{"formula": "ZrHf", "sg": "Pm-3m", "xc": "WC", "remark": "doubtful: it includes the strain energy of another functional's geometry", "energy relative to the CuPt type structure [meV/atom]": 61.59}
{"formula": "AgAu", "sg": "P-6m2", "xc": "DFT-r2SCAN", "remark": "doubtful: it includes the strain energy of another functional's geometry", "energy relative to the CuPt type structure [meV/atom]": 2.76}
{"formula": "L10 FeNi", "sg": "P4/mmm", "case": "P4/mmm starting geometry", "xc": "MEAM (force field)", "energy relative to the CuPt type structure [meV/atom]": -54.57}
{"formula": "CuNi", "sg": "Pm-3m", "xc": "rSCAN", "remark": "doubtful: it includes the strain energy of another functional's geometry", "energy relative to the CuPt type structure [meV/atom]": 73.10}
{"formula": "PtAu", "sg": "Pm-3m", "xc": "PW91", "remark": "doubtful: it includes the strain energy of another functional's geometry", "energy relative to the CuPt type structure [meV/atom]": 90.46}
{"formula": "B2 FeCo", "xc": "MEAM (force field)", "energy relative to the CuPt type structure [meV/atom]": 24.19}
{"formula": "iron palladium (FePd)", "sg": "Pm-3m", "xc": "SevenNet-0 (machine-learned potential)", "remark": "not the ground state", "energy relative to the CuPt type structure [meV/atom]": 50.57}